compound & symmetry & system & method & remark & result \\
\hline
beta-gallium oxide & - & Al interstitial migration, path: the lowest for long-range travel along one line, charge +3 & HSE06 hybrid DFT & not checked against measurements & migration barrier 0.81 eV \\
Ti2N & P42/mnm & Ag migration by the vacancy mechanism, on Ti's site, paired with a vacancy of Ti & r2SCAN meta-GGA & not checked against measurements; activation energies built on it missed their lab check & migration barrier (along [001]) 2.51 eV; upper bound on the migration barrier (in all three dimensions) 2.69 eV; top of the highest hop in which the guest moves (above the lowest guest-vacancy pair) 0.66 eV \\
diffusion of the Co vacancy along the Σ5 (310)[001] symmetric tilt grain boundary in fluorite CoSi2 & - & - & DFT (PBEsol) & not checked against measurements & migration barrier (along [001]) 2.57 eV; migration barrier (along [1-30]) 3.35 eV; migration barrier in the easiest direction minus the bulk's 0.01 eV; migration barrier in the easiest direction minus the bulk's, plus the segregation energy -1.01 eV \\
diffusion of the Al self-interstitial along the Σ3 (112)[1-10] symmetric tilt grain boundary in L12 Al3Sc & - & - & DFT (PBEsol) & not checked against measurements & migration barrier (along [1-10]) 0.67 eV; migration barrier (along [11-1]) 0.99 eV; migration barrier in the easiest direction minus the bulk's 0.63 eV; migration barrier in the easiest direction minus the bulk's, plus the segregation energy -1.56 eV \\
4H-silicon carbide & - & K interstitial migration, path: the lowest for long-range travel within one plane, charge +1 & DFT (PBEsol) & depends on the cell's size; not checked against measurements & migration barrier 1.71 eV; migration volume (positive if pressure raises the barrier) 0.2 Å³; slope of the migration barrier with tensile biaxial strain in the (001) plane 93 meV/%; slope of the migration barrier with tensile strain under uniaxial stress along [100] (minimum over orientations) 34 meV/%; slope of the migration barrier with tensile strain under uniaxial stress along [100] (maximum over orientations) 38 meV/% \\
alpha-alumina & R-3c, #167 & Mg interstitial migration, path: the lowest for long-range travel, charge +2 & r2SCAN meta-GGA & not checked against measurements & migration barrier 2.79 eV; migration volume (positive if pressure raises the barrier) 10.2 Å³; slope of the migration barrier with tensile biaxial strain in the (001) plane -31 meV/%; slope of the migration barrier with tensile strain under uniaxial stress along [100] (minimum over orientations) -36 meV/%; slope of the migration barrier with tensile strain under uniaxial stress along [100] (maximum over orientations) 10 meV/% \\
Mo$_2$N (dimolybdenum nitride) & I4$_1$/amd, #141 & Co interstitial migration & PBEsol on r2SCAN geometries & not checked against measurements; the host's order may not be its lowest; the perfect host can distort, which makes this less sure; a lower, rearranged form of the interstitial may be missing & migration barrier (in all three dimensions) 1.83 eV; solution energy at the highest saddle (against bulk Co) 4.34 eV \\
Zr$_2$Si (dizirconium silicide) & I4/mcm, #140 & V_Zr-V_Si divacancy & DFT (PBEsol) & the same calculation in r2SCAN missed its lab check on diffusion in compounds; its lowest form is 2 × Si vacancy plus Si on Zr's site; a lower path may exist & migration barrier (in the basal plane) 1.59 eV; activation energy of diffusion, formation plus migration (in the basal plane, stoichiometric crystal at 300 °C) 7.14 eV; migration barrier counted from the lowest metastable state on its path (in the basal plane) 1.36 eV \\